DFT results

* trigonal BaK2S2 (No. 164), +1% [11-20] uniaxial strain: WC electron effective mass 0.32 m_0
* trigonal CdHg5Te6 (No. 157), [1-100], [0001] shear strain component = +2.25%: MACE-MPA-0 (machine-learned potential) energy relative to the unstrained structure 0.651 meV/atom, τ 0.252 GPa
* tetragonal Ni8CN (No. 123), spin-restricted: LDA electronic DOS in a window of about ±0.2 eV centered on the Fermi energy 1.704 states/eV per atom
* monoclinic Co3Al5 (No. 6), +2% (001) biaxial strain: GGA-PBEsol largest Al–ligand distance in the first coordination shell 2.857 angstrom, lattice strain perpendicular to the (001) planes -1.253 %